Calculations on LiGa<sub>2</sub> in F-43m, No. 216 with r2SCAN yield an E<sub>f</sub> of -0.2 eV atom⁻¹.

With r2SCAN, we obtain for GeSi<sub>3</sub>O<sub>8</sub> in C2, No. 5 an E<sub>f</sub> of -2.7 eV atom⁻¹.

With r2SCAN, we obtain for Li<sub>6</sub>SrSi<sub>4</sub> in R-3c, No. 167 an E<sub>f</sub> of -0.2 eV atom⁻¹.

Calculations on U2NiGa6 in Fm-3m with r2SCAN yield an E<sub>f</sub> of -0.4 eV atom⁻¹.

Calculations on Li<sub>4</sub>Ga<sub>2</sub>Si<sub>2</sub>O<sub>9</sub> in P1, No. 1 with r2SCAN yield an E<sub>f</sub> of -2.5 eV atom⁻¹.

Calculations on LiBaBi in P4/nmm, No. 129 with r2SCAN+rVV10 yield an E<sub>f</sub> of -1.0 eV atom⁻¹.

With r2SCAN, we obtain for Rh<sub>2</sub>CdIn in Fm-3m, No. 225 an E<sub>f</sub> of -0.4 eV atom⁻¹.

Calculations on KInTe<sub>2</sub> in I4/mcm, No. 140 with r2SCAN+rVV10 yield an E<sub>f</sub> of -0.9 eV atom⁻¹.

With r2SCAN+rVV10, we obtain for BeCl<sub>2</sub> in P-4m2, No. 115 an E<sub>f</sub> of -1.7 eV atom⁻¹. When BeCl2 (α) is measured, the formation enthalpy is -490 kJ/mol (single crystal, 298 K).

Calculations on Zr2AuIn in I4/mmm with PBEsol yield an E<sub>f</sub> of -0.5 eV atom⁻¹.

With r2SCAN+rVV10, we obtain for Na<sub>2</sub>LiAgTe<sub>2</sub> in Ibam, No. 72 an E<sub>f</sub> of -0.8 eV atom⁻¹.

With PBE, we obtain for Pd<sub>3</sub>AgH in Pm-3m, No. 221 an E<sub>f</sub> of -0.1 eV atom⁻¹.